Computed values

* Zr6GaC4 in P63/mmc, hexagonal: r2SCAN net magnetic moment 0.00 μB per atom
* Ag2InBSe4 in I-4: r2SCAN+rVV10 formation energy -0.31 eV per atom
* Ba3AgN in P63/mmc, hexagonal, (10-11) facet: r2SCAN surface energy 0.30 J/m²
* ordered LiTa0.75Nb0.25O3 in R3, rhombohedral, Hf dopant on a Nb site (HfNb): r2SCAN, against HSE06's band edges defect's donor level, below the conduction-band bottom 4.26 eV, defect's acceptor level, above the valence-band top 1.05 eV, defect's deepest level, from the nearer band edge 1.05 eV
* SrCu3Ga2 in Cmcm, orthorhombic: r2SCAN density 6.59 g/cm³, energy above competing phases 43 meV/atom, cohesive energy 3.45 eV/atom, states at Fermi level 0.42 per eV per atom
* La2CuTe4 in P21, monoclinic: r2SCAN+rVV10 (remark: with most of the surface rearranged) elongation of the equilibrium shape 1.05, flatness of the equilibrium shape 1.27, share of the equilibrium shape on its main form of face 20 %, mean surface energy of the equilibrium shape 0.61 J/m², formation energy of a 5 nm particle -1.221 eV per atom, sphericity of the equilibrium shape 0.94
* MoZn5 in Cmmm, orthorhombic, (131) facet: r2SCAN surface energy 1.35 J/m²
* ordered Pd2Ge0.5Si0.5 in Pnma, orthorhombic: r2SCAN density 9.96 g/cm³, energy above competing phases 2 meV/atom, cohesive energy 4.78 eV/atom, states at Fermi level 0.21 per eV per atom